DFT results

compound  case  method  remark  ⁶⁷Zn isotropic hf coupling [MHz]  ⁶⁷Zn hyperfine tensor eigenvalue closest to zero [MHz]  intermediate-magnitude principal component of the zinc-67 hyperfine interaction [MHz]  largest-magnitude principal component of the zinc-67 hyperfine interaction [MHz]
a-InGaZnO4 (cooling rate 270 K/ps)  Zn atom (neighbours O at 1.89, 1.91, 1.93 and 2.08 Å; nearest metal Ga at 2.78 Å; 4.06 Å from the defect) at an O vacancy (charge +1; the missing O was bonded to 2 In and 1 Ga; nearest metals Ga at 1.8 Å, In at 2.0 Å, In at 2.5 Å, Ga at 3.5 Å and In at 3.5 Å)  LAK on r2SCAN geometries  not checked against measurements; a learned potential made the glass; the isotropic part lacks core polarization; this form is never the stable one in HSE06  9.4  8.5  8.7  10.9
amorphous GaZnO_x (Ga/Zn = 1/2)  Zn atom (neighbours O at 1.90, 1.95, 2.02 and 2.08 Å; nearest metal Zn at 2.99 Å; 4.97 Å from the defect) at an O vacancy (charge +1; the missing O was bonded to 2 Ga and 2 Zn; nearest metals Ga at 1.7 Å, Zn at 2.4 Å, Zn at 2.7 Å, Ga at 2.9 Å and Zn at 3.3 Å)  HSE06 on r2SCAN geometries  not checked against measurements; a learned potential made the glass; it may ionize in a larger cell; the isotropic part lacks core polarization; this form is never the stable one in HSE06  3.8  3.6  3.7  4.2
amorphous 1:1:4 indium-gallium-zinc oxide  Zn atom (neighbours O at 1.88, 1.97, 2.03 and 2.17 Å; H at 1.83 Å; nearest metal Zn at 2.84 Å; 1.83 Å from the defect) at interstitial H (charge 0; as H on metal; nearest metals Zn at 1.8 Å, Zn at 2.1 Å, Ga at 2.4 Å, Zn at 2.4 Å and Zn at 2.9 Å)  DFT (r2SCAN)  a learned potential made the glass; the isotropic part lacks core polarization; this form is never the stable one in HSE06  -38.8  -24.9  -39.4  -52.2
amorphous 2:1:1 indium-gallium-zinc oxide  Zn atom (neighbours O at 1.92, 1.93 and 2.19 Å; H at 1.63 and 1.68 Å; nearest metal Zn at 2.80 Å; 1.63 Å from the defect) at an O vacancy holding two H (charge +1; as two H on metals; the missing O was bonded to 1 In, 1 Ga and 1 Zn; nearest metals Zn at 1.7 Å, Ga at 2.0 Å, In at 2.3 Å, Ga at 2.8 Å and Zn at 3.6 Å)  LAK on r2SCAN geometries  a learned potential made the glass; the structure isn't a minimum in HSE06; the isotropic part lacks core polarization; this form is never the stable one in HSE06  -41.8  -24.6  -39.0  -61.8
amorphous 2:3:1 indium-gallium-zinc oxide  Zn atom (neighbours O at 1.87, 1.93 and 1.99 Å; nearest metal Ga at 3.06 Å; 2.1 Å from the defect) at an O vacancy holding one H (charge 0; as H on metal; the missing O was bonded to 2 Ga and 1 Zn; nearest metals Zn at 2.1 Å, In at 2.1 Å, In at 2.5 Å, Ga at 3.2 Å and Ga at 3.6 Å)  HSE06 on r2SCAN geometries  not checked against measurements; a learned potential made the glass; the isotropic part lacks core polarization; this form is never the stable one in HSE06  25.0  20.0  23.2  31.6
amorphous Ga-Zn oxide (Ga:Zn = 1:1)  Zn atom (neighbours O at 1.93, 1.95, 1.95 and 2.11 Å; nearest metal Zn at 2.75 Å; 3.79 Å from the defect) at an O vacancy (charge +1; the missing O was bonded to 1 Ga and 2 Zn; nearest metals Ga at 1.6 Å, Zn at 1.8 Å, Zn at 2.3 Å, Ga at 3.1 Å and Ga at 3.5 Å)  DFT (r2SCAN)  not checked against measurements; a learned potential made the glass; the isotropic part lacks core polarization; this form is never the stable one in HSE06  -4.2  -3.9  -4.3  -4.6
amorphous In-Zn oxide (In:Zn = 1:2)  Zn atom (neighbours O at 1.93, 1.96 and 2.00 Å; nearest metal Zn at 2.86 Å; 1.95 Å from the defect) at an O vacancy holding one H (charge 0; as H on metal; the missing O was bonded to 1 In and 3 Zn; nearest metals In at 1.9 Å, Zn at 1.9 Å, In at 2.4 Å, In at 2.6 Å and Zn at 3.2 Å)  LAK on r2SCAN geometries  not checked against measurements; a learned potential made the glass; it may ionize in a larger cell; the isotropic part lacks core polarization; this form is never the stable one in HSE06  215  206  208  232
amorphous InZnO_x (In/Zn = 1/3)  Zn atom (neighbours O at 1.92, 1.97, 1.97 and 2.09 Å; nearest metal Zn at 2.89 Å; 2.38 Å from the defect) at interstitial H (charge 0; as H on metal; nearest metals Zn at 1.8 Å, Zn at 1.8 Å, Zn at 2.4 Å, Zn at 3.0 Å and Zn at 3.1 Å)  DFT (r2SCAN)  a learned potential made the glass; the structure isn't a minimum in HSE06; the isotropic part lacks core polarization; this form is never the stable one in HSE06  -11.3  -10.8  -11.0  -12.0
amorphous 1:3:6 indium-gallium-zinc oxide  Zn atom (neighbours O at 1.86, 1.91 and 1.93 Å; nearest metal Ga at 3.03 Å; 2.18 Å from the defect) at an O vacancy (charge +1; the missing O was bonded to 1 In, 2 Ga and 1 Zn; nearest metals Ga at 1.7 Å, Zn at 2.2 Å, In at 2.6 Å, Ga at 2.8 Å and Ga at 3.1 Å)  HSE06 on r2SCAN geometries  not checked against measurements; a learned potential made the glass; the isotropic part lacks core polarization; this form is never the stable one in HSE06  23.9  20.6  21.8  29.4
amorphous InZnO_x (In/Zn = 1/1)  Zn atom (neighbours O at 1.89, 1.97, 2.07 and 2.10 Å; H at 1.76 Å; nearest metal In at 3.00 Å; 1.76 Å from the defect) at interstitial H (charge 0; as H on metal; nearest metals Zn at 1.8 Å, Zn at 1.8 Å, In at 2.9 Å, In at 3.0 Å and Zn at 3.2 Å)  DFT (r2SCAN)  a learned potential made the glass; the structure isn't a minimum in HSE06; the isotropic part lacks core polarization; this form is never the stable one in HSE06  -28.6  -9.1  -36.8  -39.9
amorphous GaZnO_x (Ga/Zn = 1/5)  Zn atom (neighbours O at 1.91, 1.98 and 2.05 Å; nearest metal Zn at 2.81 Å; 2.03 Å from the defect) with the most spin in its sphere at an O vacancy holding one H (charge 0; as H on metal; the missing O was bonded to 5 Zn; nearest metals Zn at 2.0 Å, Zn at 2.2 Å, Zn at 2.2 Å, Zn at 2.4 Å and Zn at 2.4 Å)  DFT (r2SCAN)  not checked against measurements; a learned potential made the glass; it may ionize in a larger cell; the isotropic part lacks core polarization; this form is never the stable one in HSE06  331  319  323  350
amorphous In-Ga-Zn oxide (In:Ga:Zn = 1:1:2)  Zn atom (neighbours O at 1.91, 1.98, 2.17 and 2.20 Å; nearest metal In at 2.79 Å; 2.19 Å from the defect) at an O vacancy (charge +1; the missing O was bonded to 1 In and 2 Zn; nearest metals Zn at 1.7 Å, Zn at 2.2 Å, In at 2.2 Å, Zn at 2.8 Å and In at 3.2 Å)  DFT (r2SCAN)  not checked against measurements; a learned potential made the glass; it may ionize in a larger cell; the isotropic part lacks core polarization; this form is never the stable one in HSE06  26.4  21.5  25.8  32.0
amorphous In-Ga-Zn oxide (In:Ga:Zn = 1:3:2)  Zn atom (neighbours O at 1.97, 1.98, 2.07 and 2.07 Å; nearest metal Zn at 3.04 Å; 2.32 Å from the defect) at an O vacancy (charge +1; the missing O was bonded to 1 In, 1 Ga and 2 Zn; nearest metals Ga at 1.6 Å, Zn at 1.9 Å, Zn at 2.3 Å, In at 2.7 Å and Ga at 3.5 Å)  LAK on r2SCAN geometries  not checked against measurements; a learned potential made the glass; the isotropic part lacks core polarization; this form is never the stable one in HSE06  -6.4  -5.7  -6.5  -7.1
amorphous 2:1:3 indium-gallium-zinc oxide  Zn atom (neighbours O at 1.92, 1.95, 1.96 and 2.03 Å; nearest metal Zn at 2.87 Å; 4.13 Å from the defect) at an O vacancy (charge +1; the missing O was bonded to 1 In and 2 Zn; nearest metals Zn at 1.5 Å, In at 2.0 Å, Zn at 2.6 Å, Zn at 3.3 Å and Zn at 3.4 Å)  HSE06 on r2SCAN geometries  not checked against measurements; a learned potential made the glass; it may ionize in a larger cell; the isotropic part lacks core polarization; this form is never the stable one in HSE06  28.4  26.4  27.2  31.5
amorphous 2:1:2 indium-gallium-zinc oxide  Zn atom (neighbours O at 1.90, 1.90 and 1.90 Å; H at 1.82 Å; nearest metal Zn at 3.02 Å; 1.82 Å from the defect) at interstitial H (charge 0; as H on metal; nearest metals Zn at 1.7 Å, Zn at 1.8 Å, In at 2.9 Å, In at 3.3 Å and In at 3.5 Å)  HSE06 on r2SCAN geometries  a learned potential made the glass; the structure isn't a minimum in HSE06; the isotropic part lacks core polarization; this form is never the stable one in HSE06  -24.1  -9.4  -30.0  -32.9
amorphous 5:1:6 indium-gallium-zinc oxide  Zn atom (neighbours O at 1.89, 2.04, 2.15, 2.19 and 2.47 Å; H at 1.78 Å; nearest metal Zn at 2.50 Å; 1.78 Å from the defect) at interstitial H (charge 0; as H on metal; nearest metals Zn at 1.8 Å, Zn at 1.8 Å, Zn at 1.8 Å, In at 2.9 Å and Zn at 3.3 Å)  LAK on r2SCAN geometries  a learned potential made the glass; the structure isn't a minimum in HSE06; the isotropic part lacks core polarization; this form is never the stable one in HSE06  -17.7  -4.9  -19.1  -29.0
amorphous In-Ga-Zn oxide (In:Ga:Zn = 4:1:1)  Zn atom (neighbours O at 1.93, 1.98, 2.01 and 2.08 Å; H at 1.70 Å; nearest metal In at 2.92 Å; 1.7 Å from the defect) at interstitial H (charge 0; as H on metal; nearest metals Zn at 1.7 Å, In at 2.5 Å, In at 2.7 Å, Zn at 2.9 Å and In at 3.1 Å)  DFT (r2SCAN)  a learned potential made the glass; the structure isn't a minimum in HSE06; the isotropic part lacks core polarization; this form is never the stable one in HSE06  -56.8  -41.5  -55.7  -73.1
amorphous InZnO_x (In/Zn = 1/5)  Zn atom (neighbours O at 1.90, 1.96 and 1.96 Å; nearest metal Zn at 2.69 Å; 2.03 Å from the defect) at an O vacancy (charge +1; the missing O was bonded to 4 Zn; nearest metals Zn at 1.8 Å, Zn at 1.9 Å, Zn at 2.0 Å, Zn at 2.5 Å and Zn at 3.2 Å)  DFT (r2SCAN)  not checked against measurements; a learned potential made the glass; the isotropic part lacks core polarization; this form is never the stable one in HSE06  95.0  88.0  90.0  108
amorphous 3:1:2 indium-gallium-zinc oxide  Zn atom (neighbours O at 1.92, 1.97, 2.00 and 2.05 Å; H at 1.73 Å; nearest metal In at 2.93 Å; 1.73 Å from the defect) at interstitial H (charge 0; as H on metal; nearest metals Zn at 1.7 Å, In at 1.9 Å, In at 2.8 Å, Zn at 2.9 Å and Zn at 3.0 Å)  HSE06 on r2SCAN geometries  a learned potential made the glass; the structure isn't a minimum in HSE06; the isotropic part lacks core polarization; this form is never the stable one in HSE06  -72.0  -57.3  -71.4  -87.3
amorphous 2:2:1 indium-gallium-zinc oxide  Zn atom (neighbours O at 1.94, 2.00, 2.03, 2.07 and 2.12 Å; nearest metal Ga at 2.72 Å; 3.64 Å from the defect) at interstitial H (charge 0; as H on metal; nearest metals Zn at 1.7 Å, Ga at 1.9 Å, In at 2.9 Å, Ga at 3.1 Å and In at 3.1 Å)  DFT (r2SCAN)  a learned potential made the glass; the structure isn't a minimum in HSE06; the isotropic part lacks core polarization; this form is never the stable one in HSE06  -4.3  -1.5  -4.6  -6.9
amorphous GaZnO_x (Ga/Zn = 2/1)  Zn atom (neighbours O at 1.93, 1.94, 1.96 and 1.99 Å; nearest metal Ga at 3.02 Å; 4.93 Å from the defect) at an O vacancy (charge +1; the missing O was bonded to 2 Ga and 2 Zn; nearest metals Ga at 2.2 Å, Ga at 2.3 Å, Zn at 2.4 Å, Zn at 2.6 Å and Ga at 3.5 Å)  LAK on r2SCAN geometries  not checked against measurements; a learned potential made the glass; the isotropic part lacks core polarization; this form is never the stable one in HSE06  9.0  8.4  8.5  10.1